First-principles data

PbInGe₄N₇ [P31c, no. 159]
functional: r2SCAN meta-GGA
heat of formation: -0.04 eV per atom